* reaction Ru(Me-amd)2(CO)2* → Ru(Me-amd)2(CO)* + CO* on Al-terminated RuAl(100) precovered with 22.3 Ru per nm², 1.61 nm² cell, Me-amd: N,N'-dimethylacetamidinate: harmonic transition-state theory on r²SCAN+rVV10//rev-vdW-DF2 (remark: the same calculation in rev-vdW-DF2 missed its lab check on clean surfaces' barriers; may include the slab's own magnetism; an adsorbed state may be short-lived; the program warned about an electronic state; the search may have missed a lower arrangement of the layer; may be too fast, as any rise to the separated fragments isn't counted) log₁₀ of the forward rate constant k_f (s⁻¹) at 200 °C 10.6, log₁₀ of the forward rate constant k_f (s⁻¹) at 300 °C 11.1, log₁₀ of the forward rate constant k_f (s⁻¹) at 400 °C 11.4
* MeCp(ads) → cyclo[C(CH2)CHCHCHCH](ads) + H(ads) on Ir(100): harmonic transition-state theory on rev-vdW-DF2 (remark: this method missed its lab check on barriers) log₁₀ of the forward rate constant k_f (s⁻¹) at 200 °C 7.6, log₁₀ of the forward rate constant k_f (s⁻¹) at 300 °C 8.5, log₁₀ of the forward rate constant k_f (s⁻¹) at 400 °C 9.1, log10 of the reverse rate constant in s⁻¹ at 300 °C, per site at unit coverages 4.1
* reaction Ru(Me-amd)2(CO)2* → Ru(CH3NC(CH3)NCH2)(Me-amd)(CO)2* + H* on Ru(0001) precovered with 3.8 NH per nm², 1.59 nm² cell, Me-amd: N,N'-dimethylacetamidinate: harmonic transition-state theory on rev-vdW-DF2 (remark: this method missed its lab check on clean surfaces' barriers; may be too fast, as any rise to the separated fragments isn't counted) log₁₀ of the forward rate constant k_f (s⁻¹) at 200 °C 8.9, log₁₀ of the forward rate constant k_f (s⁻¹) at 300 °C 9.6, log₁₀ of the forward rate constant k_f (s⁻¹) at 400 °C 10.1, log10 of the reactive sticking probability at 300 °C, assuming no blocking by the layer 0.0
* SiH3N(CH3)2* → N(CH3)2* + SiH3* on CO-precovered (8.6 nm⁻²) Ni/Si-terminated NiSi(111), lateral cell area: 1.16 nm²: harmonic transition-state theory on rev-vdW-DF2 (remark: this method missed its lab check on clean surfaces' barriers; the surface itself rearranges; the layer rearranges into a higher form than its reference, and a lower one may exist; only an estimate, as no saddle converged; may be too fast, as any rise to the separated fragments isn't counted) log₁₀ of the forward rate constant k_f (s⁻¹) at 200 °C -16.7, log₁₀ of the forward rate constant k_f (s⁻¹) at 300 °C -12.1, log₁₀ of the forward rate constant k_f (s⁻¹) at 400 °C -8.9, log10 of the reactive sticking probability at 300 °C, assuming no blocking by the layer -25.0
* dissociation of adsorbed CN into C and N adatoms on Mo(321) with 9.0 preadsorbed C atoms per nm², lateral cell area: 1.11 nm²: harmonic transition-state theory on rev-vdW-DF2 (remark: this method missed its lab check on clean surfaces' barriers; the surface itself rearranges; the search may have missed a lower arrangement of the layer; may include a further rebuilding of the surface) log₁₀ of the forward rate constant k_f (s⁻¹) at 200 °C -2.3, log₁₀ of the forward rate constant k_f (s⁻¹) at 300 °C 0.4, log₁₀ of the forward rate constant k_f (s⁻¹) at 400 °C 2.2, log10 of the reverse rate constant in s⁻¹ at 300 °C, per site at unit coverages -5.8
* reaction Si3H8* + Cl* → SiH3SiH2SiH2* + HCl* on Si-terminated MnP-type RhSi(011) (axes b < a < c) precovered with 7.6 Cl per nm², lateral cell area: 1.58 nm²: harmonic transition-state theory on optB88-vdW//rev-vdW-DF2 (remark: the same calculation in rev-vdW-DF2 missed its lab check on clean surfaces' barriers; an adsorbed state may be short-lived; the layer rearranges into a higher form than its reference, and a lower one may exist; may be too fast, as any rise to the separated fragments isn't counted) log10 of the forward rate coefficient in s⁻¹ per surface site at 200 °C, for unit coverages of the reactants -1.6, log10 of the forward rate coefficient in s⁻¹ per surface site at 300 °C, for unit coverages of the reactants 0.5, log10 of the forward rate coefficient in s⁻¹ per surface site at 400 °C, for unit coverages of the reactants 2.0
* the reaction Rh(CH2CHCHCH2)(Cp)* → Rh(cyclo[CCHCHCHCH])(CH2CHCHCH2)* + H* on Rh(111) precovered with 10.2 O per nm², 1.57 nm² cell: harmonic transition-state theory on optB88-vdW//rev-vdW-DF2 (remark: the same calculation in rev-vdW-DF2 missed its lab check on clean surfaces' barriers; an adsorbate's ring lies on the surface, and has nearly left its metal; only an estimate, as no saddle converged; may be too fast, as any rise to the separated fragments isn't counted) log₁₀ of the forward rate constant k_f (s⁻¹) at 200 °C 5.6, log₁₀ of the forward rate constant k_f (s⁻¹) at 300 °C 7.0, log₁₀ of the forward rate constant k_f (s⁻¹) at 400 °C 8.0
* reaction Co(Me-amd)2* → Co(CH3NC(CH2)NCH3)(Me-amd)* + H* on Si-terminated CoSi2(111) precovered with 2.0 Me-amd per nm², 1.49 nm² cell, Me-amd: N,N'-dimethylacetamidinate: harmonic transition-state theory on rev-vdW-DF2 (remark: this method missed its lab check on clean surfaces' barriers; the layer rearranges into a higher form than its reference, and a lower one may exist; may be too fast, as any rise to the separated fragments isn't counted) log₁₀ of the forward rate constant k_f (s⁻¹) at 200 °C 8.3, log₁₀ of the forward rate constant k_f (s⁻¹) at 300 °C 9.1, log₁₀ of the forward rate constant k_f (s⁻¹) at 400 °C 9.7, log10 of the reactive sticking probability at 300 °C, assuming no blocking by the layer 0.0
* the reaction Si(CH3)3(OC(CH3)(CHC(CH3)(O)))* → Si(CH3)2(OC(CH3)(CHC(CH3)(O)))* + CH3* on Co(0001): harmonic transition-state theory on RPBE//rev-vdW-DF2 (remark: DFT didn't follow the whole path; the reactant is unbound in this method, so this means little) log₁₀ of the forward rate constant k_f (s⁻¹) at 200 °C -4.7, log₁₀ of the forward rate constant k_f (s⁻¹) at 300 °C -1.8, log₁₀ of the forward rate constant k_f (s⁻¹) at 400 °C 0.2
* AlCl2F* → AlCl2* + F* on the Al-terminated D0₂₃ ZrAl3(110) surface: harmonic transition-state theory on r²SCAN+rVV10//rev-vdW-DF2 (remark: the same calculation in rev-vdW-DF2 missed its lab check on barriers) log₁₀ of the forward rate constant k_f (s⁻¹) at 200 °C 6.8, log₁₀ of the forward rate constant k_f (s⁻¹) at 300 °C 8.0, log₁₀ of the forward rate constant k_f (s⁻¹) at 400 °C 8.8, log10 of the reverse rate constant in s⁻¹ at 300 °C, per site at unit coverages 10.2, base-10 logarithm of the reactive sticking coefficient at 300 °C 0.0
* the reaction CHOH* → HCO* + H* on Si/Ti-terminated C54-TiSi2(131) (axes a < b < c): harmonic transition-state theory on r²SCAN+rVV10//rev-vdW-DF2 (remark: the same calculation in rev-vdW-DF2 missed its lab check on barriers) log₁₀ of the forward rate constant k_f (s⁻¹) at 200 °C 7.9, log₁₀ of the forward rate constant k_f (s⁻¹) at 300 °C 8.7, log₁₀ of the forward rate constant k_f (s⁻¹) at 400 °C 9.3, log10 of the reverse rate constant in s⁻¹ at 300 °C, per site at unit coverages 1.4
* H elimination from cyclo[CH2CH2CHCHCH]* to give CpH* and H* over Al-terminated NiAl(100): harmonic transition-state theory on r²SCAN+rVV10//rev-vdW-DF2 (remark: the same calculation in rev-vdW-DF2 missed its lab check on barriers; the barrier may be too low, as DFT didn't follow the whole path) log₁₀ of the forward rate constant k_f (s⁻¹) at 200 °C 4.8, log₁₀ of the forward rate constant k_f (s⁻¹) at 300 °C 6.3, log₁₀ of the forward rate constant k_f (s⁻¹) at 400 °C 7.4, log10 of the reverse rate constant in s⁻¹ at 300 °C, per site at unit coverages 2.2